DFT results

The etch step (*Ge)2(*GeH)Si(OH) + HF(g) + H2O(g) → (*Ge)2(*GeH)SiF + H2O(g) + H2O(g) (HF replacing OH, with H2O as the proton's relay) on Si0.5Ge0.5(100) surface with OH on the Si atom and H on the Ge atom of every dimer, on alternating sides of the dimer row (at the Si that starts bonded to O at 1.66, Ge at 2.39, Ge at 2.39 and Ge at 2.46 Å, whose 1.66 Å bond breaks, 1.22 nm² cell) was studied in r²SCAN+rVV10 (remark: this method missed its lab check on barriers; one random arrangement of the alloy; the saddle covers only part of the step), where its intrinsic activation barrier (referenced to the adsorbed reactants) equals 0.51 eV, its E(TS) − E(separated reactants) equals -0.80 eV, its reverse barrier from the adsorbed products equals 0.45 eV and its effective activation energy Ea,eff (largest rise from any state to any subsequent state, desorption included) equals 0.94 eV.

Within ωB97M-V//r²SCAN+rVV10, the etch step (*Si)3SiCl + H2O(g) + H2O(g) → (*Si)3Si(OH) + HCl(g) + H2O(g) (H2O replacing Cl, with a second H2O as the proton's relay) on Si(111) with one Cl on each top Si atom (1.15 nm² cell) (remark: r2SCAN+rVV10 missed its lab check on barriers) is found to have a ΔE‡ relative to the adsorbed state of 0.86 eV, an energy of the transition state relative to the isolated reactants of 0.41 eV, a reverse barrier from the adsorbed products of 0.87 eV and an Ea,overall (largest rise from any state to a later one, incl. desorption) of 0.99 eV.

Within ωB97M-V//r²SCAN+rVV10, the reaction O-H* + MoF6 → O-MoF5* + HF on amorphous MoO3, OH coverage 4.1 nm⁻² (native MoOx model) (1.46 nm² cell) (remark: r2SCAN+rVV10 missed its lab check on barriers; a higher saddle may lie on the way; an unconfirmed saddle; one patch of a glass that a learned potential made) is found to have a ΔE‡ (from the adsorbed state) of 1.02 eV and an apparent barrier (transition state vs. separated reactants) of 0.78 eV.

The reaction Si-O + H2O → Si-OH + H-O of one molecule with one Si-O bond in Y2Si2O7 in the amorphous state (mean over 2 typical bonds) was studied in r²SCAN+rVV10 (remark: barely checked against measurements; a learned potential made the glass; probably about 0.2 eV too low, to judge by coupled cluster on molecules; the search is unsure in glasses with a metal; many such bonds gave no path; the molecule may have easier ways to react; includes the molecule's move from another atom, where it may react more easily; at some sites a higher saddle may lie on the way), where its ETS − E(lowest state of the molecule beside the bond) equals 1.07 eV.

Within HSE06-D3(BJ)//r²SCAN+rVV10 with a ωB97M-V cluster correction, the etch step (*O)3SiCl + HF(g) + H2O(g) → (*O)3SiF + HCl(g) + H2O(g) (HF replacing Cl, with H2O as the proton's relay) on hydroxylated (101) face of α-cristobalite (SiO2) bearing 4.9 Q³ silanols per nm² (1.63 nm² cell) (remark: r2SCAN+rVV10 missed its lab check on barriers) is found to have an intrinsic activation barrier (referenced to the adsorbed reactants) of 1.10 eV, an E(TS) − E(separated reactants) of -0.07 eV and an effective activation energy Ea,eff (largest rise from any state to any subsequent state, desorption included) of 1.10 eV.

The reaction Mo(MeCp)(CO)2(NO) → O* + C8H7MoNO2* (Mo(MeCp)(CO)2(NO) = dicarbonyl(methylcyclopentadienyl)(nitrosyl)molybdenum) on bare Mo(110) (1.12 nm² cell) was studied in optB88-vdW//r²SCAN+rVV10 (remark: r2SCAN+rVV10 missed its lab check on barriers; the adsorbed molecule has a nearly broken bond), where its ΔE‡ (from the adsorbed state) equals -0.01 eV.

Within optB88-vdW//r²SCAN+rVV10, the reaction [C6H6N]* + MoCl5 → Cl* + [C6H6N]MoCl4 at a full inhibitor layer of aniline (bound by aniline + OH* → C6H6N* + H2O; 4.2 per nm²), less one molecule per cell, on native copper oxide modeled as Cu2O(100) with 5.6 bridging OH nm⁻² (1.43 nm² cell) (remark: not checked against measurements; a structure isn't fully relaxed; from a constrained structure, not a true saddle; the adsorbed precursor is ionized, so this holds only at about one per cell) is found to have a ΔE‡ (from the adsorbed state) of 1.64 eV.

The reaction SiMe3(OMe) → C4H11OSi* + H* (by C-H scission, on the surface's metal atoms; SiMe3(OMe) = methoxytrimethylsilane) on clean TiN(100) surface (1.16 nm² cell) was studied in RPBE//r²SCAN+rVV10 (remark: r2SCAN+rVV10 missed its lab check on barriers), where its ΔE‡ (from the adsorbed state) equals 1.69 eV and its apparent barrier (transition state vs. separated reactants) equals 2.13 eV.

Within HSE06-D3(BJ)//r²SCAN+rVV10, the reaction C2H5O* + H2O → EtOH + OH* at a full inhibitor layer of ethanol (bound by EtOH + OH* → C2H5O* + H2O; 4.1 per nm²) on amorphous TiO2 with 4.1 OH per nm² (1.46 nm² cell) (remark: r2SCAN+rVV10 missed its lab check on layers' densities and losses; one patch of a glass that a learned potential made) is found to have a ΔE‡ (from the adsorbed state) of 0.81 eV, an apparent barrier (transition state vs. separated reactants) of 0.04 eV, a final-state energy with products adsorbed, relative to reactants at infinite separation of -0.32 eV, a ΔE_rxn (separated reactants → separated products) of 0.32 eV and a desorption energy E_des of the gas-phase product of 0.64 eV.

Within rev-vdW-DF2//r²SCAN+rVV10, the reaction TaCl5 → TaCl4* + Cl* on clean Ru(0001) (1.01 nm² cell) (remark: r2SCAN+rVV10 missed its lab check on barriers) is found to have a ΔE‡ (from the adsorbed state) of 0.13 eV and an apparent barrier (transition state vs. separated reactants) of -3.35 eV.

The etch step (*Ge)2(*GeH)GeH + NH3(g) → (*Ge)2GeH(NH2) + *GeH2 (NH3 breaking the Ge-Ge dimer bond) on hydrogen-passivated Ge(100)-2×1 surface with one hydrogen atom on each dimer atom (1.28 nm² cell) was studied in HSE06-D3(BJ)//r²SCAN+rVV10 (remark: r2SCAN+rVV10 missed its lab check on barriers), where its intrinsic activation barrier (referenced to the adsorbed reactants) equals 1.05 eV, its E(TS) − E(separated reactants) equals 0.84 eV, its ΔE‡_rev equals 0.50 eV and its overall barrier height (largest energy of any state relative to any preceding state) equals 1.05 eV.

Within ωB97M-V//r²SCAN+rVV10, the reaction Mg(C5H5)2(g) + H* → MgC5H5* + C5H6(g) (exchange with a surface group; the molecule's C atom bonds to the surface group's H atom, and the rest of the molecule stays on the surface) at a surface N atom on H-precovered AlN(000-1) (H on three top atoms in four, 1.00 nm² cell) (remark: not checked against measurements; crowded by its periodic images) is found to have an activation barrier from an intermediate of 1.64 eV, an apparent activation energy (TS relative to the separated reactants) of 0.56 eV and an activation energy of the reverse reaction starting from an intermediate of 0.59 eV.

Within HSE06-D3(BJ)//r²SCAN+rVV10, the reaction H* + H* → H2(g) (recombinative desorption) at neighbouring atoms of two dimers in one row (Si-H and Si-H) on H-terminated Si(001)-(2×1) with a subsurface Sn neighbour (one atom, just below the reaction site) (2.36 nm² cell) (remark: r2SCAN+rVV10 missed its lab check on barriers) is found to have a forward reaction barrier, Ea,fwd of 2.28 eV, a reverse barrier from the adsorbed products of 0.00 eV and an Ea,overall incl. desorption (largest energy increase from any state to a later one) of 2.34 eV.

The reaction Hf(NEtMe)4 → HfC12H32N4(H)* (in which the surface's O-H bond parts, with what it took from the surface in brackets; Hf(NEtMe)4 = tetrakis(ethylmethylamido)hafnium) at a full inhibitor layer of acetylacetone (enol) (bound by Hacac + OH* → C5H7O2* + H2O; 3.3 per nm²) on amorphous HfO2 with 6.7 OH per nm² (1.19 nm² cell) was studied in HSE06-D3(BJ)//r²SCAN+rVV10 (remark: not checked against measurements; crowded by its periodic images; one patch of a glass that a learned potential made), where its ΔE‡ (from the adsorbed state) equals 1.55 eV.

The reaction SiHCl3(g) → SiHCl2* + Cl* (dissociative adsorption; SiHCl2 goes to the Ge atom and Cl to the Si atom) at the two atoms of one dimer (bare Si and bare Ge) on otherwise H-terminated Si0.75Ge0.25(001)-(2×1), coherently strained to Si (−1.0% strain) (2.36 nm² cell) was studied in RPBE//r²SCAN+rVV10 (remark: r2SCAN+rVV10 missed its lab check on barriers; one random arrangement of the alloy), where its transition-state energy relative to the adsorbed state equals 0.40 eV, its apparent activation energy (TS relative to the separated reactants) equals 0.55 eV, its backward reaction barrier equals 1.76 eV and its energetic span δE, max(Ej − Ei) with state j after state i equals 0.55 eV.

The reaction O-AlMe2* + O3 → O-AlMe(OOOMe)* (oxidant's insertion; following O-H* + AlMe3 → O-AlMe2* + CH4; the grafted Al is bonded to one O and one OH of the surface) on OH-terminated α-Al2O3(0001) with a bridging-OH coverage of 15.3 per nm² (1.37 nm² cell) was studied in HSE06-D3(BJ)//r²SCAN+rVV10 (remark: not checked against measurements; a barrierless path may exist; a lower path may exist; a spin crossing wasn't calculated; its electronic state is in doubt; one determinant describes ozone poorly; the surface has already gained unpaired spins), where its transition-state energy relative to the adsorbed state equals 0.31 eV and its energetic span δE, max(Ej − Ei) with state j after state i equals 0.31 eV.

Within rev-vdW-DF2//r²SCAN+rVV10, the reaction O-H* + ZrCp(NMe2)3 → O-Zr(C5H5)(NMe2)2* + HNMe2 (first ligand exchange) on hydroxylated wurtzite ZnO(0001), with 5.6 bridging OH per nm² (1.08 nm² cell) (remark: r2SCAN+rVV10 missed its lab check on barriers; other bonds change too; the polar slab has an unscreened field) is found to have a transition-state energy relative to the adsorbed state of 0.30 eV, an apparent activation energy (TS relative to the separated reactants) of -1.63 eV, a reverse barrier from the adsorbed products of 0.55 eV and an Ea,overall incl. desorption (largest energy increase from any state to a later one) of 0.32 eV.

The reaction SiH3* + H* → SiH2* + H2(g) (elimination from an adsorbed fragment; the group's H leaves with the other site's H, and its Si atom bonds to that site) at an atom of a step's edge and the lower terrace's nearest (C-SiH3 and Si-H) on otherwise H-passivated 4H-SiC(0001) surface with bilayer-high steps (2.62 nm² cell) was studied in RPBE//r²SCAN+rVV10 (remark: not checked against measurements; a lower path may exist), where its energy barrier measured from the start of the path equals 2.72 eV and its reverse barrier from the adsorbed products equals 2.29 eV.

Within HSE06-D3(BJ)//r²SCAN+rVV10, the etch step (*N)2(*NH)SiF + H2O(g) → (*N)2SiF(OH)···*NH2 (H2O adding across the Si-N back bond (to *NH)) on β-Si3N4(0001) with 6.0 OH and 6.0 NH per nm² (1.50 nm² cell) (remark: r2SCAN+rVV10 missed its lab check on barriers; the surface is metastable, as it has a lower form) is found to have an intrinsic activation barrier (referenced to the adsorbed reactants) of 1.92 eV, an E(TS) − E(separated reactants) of 1.37 eV and a ΔE‡_rev of 0.70 eV.

The reaction SiMe3(NMe2) → SiMe3* + NMe2* (SiMe3(NMe2) = (dimethylamino)trimethylsilane) on amorphous WO3 with 4.1 OH per nm² (a model of tungsten's native oxide) (1.46 nm² cell) was studied in r²SCAN+rVV10 (remark: this method missed its lab check on barriers; one patch of a glass that a learned potential made), where its ΔE‡ (from the adsorbed state) equals 0.92 eV and its apparent barrier (transition state vs. separated reactants) equals 0.03 eV.

Within r²SCAN+rVV10, the reaction C2H3O2* + H2O → AcOH + OH* at a full inhibitor layer of acetic acid (bound by AcOH + OH* → C2H3O2* + H2O; 3.9 per nm²) on OH-terminated amorphous Ta2O5 (4.7 OH nm⁻²) (1.27 nm² cell) (remark: this method missed its lab check on layers' densities and losses; includes a rearrangement of the surface; one patch of a glass that a learned potential made; the reference surface relaxed to a lower form; the slab has a lower form) is found to have a ΔE‡ (from the adsorbed state) of 0.24 eV.

Within r²SCAN+rVV10, the reaction Ta(NMe2)5 → Ta(NMe2)4* + NMe2* (Ta(NMe2)5 = pentakis(dimethylamido)tantalum) on clean Cu(111) (0.88 nm² cell) (remark: this method missed its lab check on barriers; crowded by its periodic images) is found to have a ΔE‡ (from the adsorbed state) of 1.23 eV and an apparent barrier (transition state vs. separated reactants) of -0.10 eV.

Within rev-vdW-DF2//r²SCAN+rVV10, the reaction H2 → H* + H* on clean W(110) (1.13 nm² cell) (remark: r2SCAN+rVV10 missed its lab check on barriers; the adsorbed molecule has a nearly broken bond) is found to have a ΔE‡ (from the adsorbed state) of 0.04 eV.

Within rev-vdW-DF2//r²SCAN+rVV10, the etch step *In + *PH + HF(g) + NH3(g) → *In-F + *PH-H + NH3(g) (HF splitting its H-F bond over In and PH, with NH3 as the proton's relay) on InP(100)-(2×2), ending in P dimers with one H each (1.39 nm² cell) (remark: not checked against measurements) is found to have a ΔE‡ relative to the adsorbed state of 0.75 eV, an energy of the transition state relative to the isolated reactants of -0.39 eV and a reverse barrier from the adsorbed products of 0.38 eV.